DFT results

Calculations on ordered Na0.5Li0.5BeP [P-3m1, No. 164] with DFT (PBEsol) yield an elastic tensor component C13 of 15.57 GPa, an elastic tensor component C33 of 52.81 GPa, an elastic tensor component C44 of 24.78 GPa, an isotropic Poisson ratio (VRH) of 0.191, a longitudinal acoustic velocity (polycrystalline average) of 7.471 km/s and a transverse elastic wave velocity in the polycrystal of 4.618 km/s.